Crystal; Space group; Case; Method; Remark; Ionization potential [eV]; expt.
AuBaScTe3; Cmcm; (110) slab, 8.3 Å thin film; hybrid DFT (HSE06); -; 4.69; -
CrGaSe3; Cmc2_1; two-dimensional (2D) nanosheet, 2-layer slab; r2SCAN+rVV10; -; 5.92; -
As5BGa2In2; I-4m2; (100) slab, 5.9 Å thin film; HISS; -; 4.99; -
PbSn2Se2Te; P3m1; (11-20) surface, 4.3 Å film; hybrid DFT (HSE06); -; 5.05; -
ordered In0.2Ga0.8Sb; I-4; (100) slab, 19.6 Å thin film; hybrid DFT (HSE06); -; 4.85; -
CdCl2-type cadmium bromide; -; two-dimensional (2D) nanosheet, 1 layer thick; DFT (LDA); -; 7.38; -
BaBiBrCa; R-3m; (10-11) slab, 9.0 Å thin film; r2SCAN+rVV10; -; 3.78; -
cadmium diarsenide; Pna2_1; (110) slab, 9.9 Å thin film; DFT (r2SCAN); -; 4.74; -
Ga2GeTe; I-42d; (110) slab, 8.4 Å thin film; DFT (PBEsol); -; 4.62; -
CdGaSbSe; R3m; (11-20) slab, 19.4 Å thin film; vdW-DF3-opt2; -; 5.04; -
Cs2UBr6; Fm-3m; (111) surface, 12.7 Å film; MGGAC; -; 6.04; -
AsP3; -; Pb_As in a sheet, site fraction 1/12; TASK; doubtful; 5.27; -
SSeSn; -; two-dimensional (2D) nanosheet; DFT (PBEsol); -; 6.13; -
calcium nitride; C2/m; (100) slab, 12.1 Å thin film; PBEsol+D3(BJ); -; 1.65; -
Cl6KMgSb; P312; (11-20) slab, 6.7 Å thin film; DFT (PBEsol); -; 7.13; -
CdPb2SnTe4; P4mm; (110) slab, 9.5 Å thin film; hybrid DFT (HSE06); -; 4.41; -
Ag2Cl6Hf; P-31m; two-dimensional (2D) nanosheet, 2-layer slab; optB88-vdW; -; 7.16; -
CrInS3; -; Cl_S (next to 1 Cr and 2 In) in a sheet, site fraction 1/12; MS0; doubtful; 5.21; -
AsGa3In2Sb4; Imm2; (100) slab, 8.7 Å thin film; DFT (PBEsol); -; 4.53; -
InGaSeTe; -; Pb substituting for In in a sheet, 1 in 9; HISS; doubtful; 4.57; -
Hf2PtSe4Te2; -; two-dimensional (2D) nanosheet; DFT (LDA); doubtful; 4.98; -
Cl6NaRb2Rh; P-3m1; (10-10) slab, 12.0 Å thin film; DFT (LDA); -; 5.38; -
GeHgS; P3m1; (11-20) slab, 10.7 Å thin film; MS1; -; 5.37; -
MnNaO4Rb2; P2_1/m; (010) slab, 14.9 Å thin film; r2SCAN+rVV10; -; 3.85; -
Bi2Se3; P21/m; (100) surface, 7.2 Å film; optB86b-vdW; -; 5.75; -
Ge3NiPt2Ti3; Imm2; (100) slab, 8.2 Å thin film; hybrid DFT (HSE06); -; 4.29; -
CsS3; P-1; (010) slab, 9.1 Å thin film; DFT (LDA); -; 4.28; -
BeN2OSr3; P4/mmm; (110) slab, 5.3 Å thin film; r2SCAN+rVV10; -; 2.77; -
bulk Janus 2H-MoSSe; -; two-dimensional (2D) nanosheet, 3-layer slab; DFT (LDA); doubtful; 6.07; -
copper indium sulfide; Pnma; (010) slab, 9.5 Å thin film; r2SCAN+D3(BJ); -; 5.29; CuInS2 (I-42d): ionisation energy 5.05 eV
GaInS2Se; Cmc2_1; two-dimensional (2D) nanosheet, 3-layer slab; HSEsol; doubtful: the cell may not be fully relaxed; 7.00; -
Cl6HoNa3; P2_1/c; (001) slab, 10.1 Å thin film; hybrid DFT (HSE06); -; 8.11; -